formula; symmetry; case; theory; remark; substitution energy [eV]
B2 MgY; Pm-3m; La substituting for Y, 1 in 16; LDA; doubtful: it includes the strain energy of another functional's geometry; 0.03
Li4GeSiS6; Cm; Mg substituting for Li (site 2 of 2), 1 in 12; PBE; -; 0.48
TiNbC2; R-3m; N substituting for C, 1 in 14; PBE; -; -1.32
Al3ScC3; #194; Pb substituting for Al (4-fold site), 1 in every 24 substituted; PET-MAD-S 1.6+D3(BJ) (machine-learned potential); -; 4.05
InCu2Ag3; #187; Au substituting for Ag (next to 12 Ag), 1 in every 12 substituted; r2SCAN; -; -0.26
HfZr2SiO8; I-4; Al substituting for Si, 1 in 4; PBE; doubtful: it includes the strain energy of another functional's geometry; 1.99
MoTiCN; #156; In substituting for Mo, 1 in every 9 substituted; r2SCAN; -; 1.92
Ga3AlN4; P3m1; Ge substituting for N (site 3 of 4), 1 in 16; PBEsol; -; 5.56
ordered Ge0.875Si0.125; #146; In substituting for Si, 1 in every 4 substituted; PBE; doubtful: it includes the strain energy of another functional's geometry; -0.06
ordered W0.75Mo0.25S1.25Se0.75; #8; As substituting for Se (site 1 of 3), 1 in every 6 substituted; PET-OMat-S+D3(BJ) (machine-learned potential); -; 1.11
Te6O11Br2; #63; Bi substituting for Te (3-fold site), 1 in every 12 substituted; r2SCAN+D3(BJ); -; 0.30
ZrTiCN; #160; Hf substituting for Zr, 1 in every 7 substituted; r2SCAN; doubtful; -0.24
α-AuSe; C2/m; Br substituting for Se (site 1 of 2), 1 in 12; rVV10; -; 0.02
Ge2Sc2Te5; #164; Hg substituting for Sc, 1 in every 8 substituted; MACE-MPA-0 (machine-learned potential); doubtful: it includes the strain energy of another functional's geometry; 2.50
WSiGe; #59; Zr substituting for W (next to 6 Ge and 4 Si), 1 in every 8 substituted; PET-OMat-S (machine-learned potential); -; -0.92
In2GaAlP4; P3m1; Sn substituting for Al, 1 in 4; PBE; doubtful: it includes the strain energy of another functional's geometry; 1.79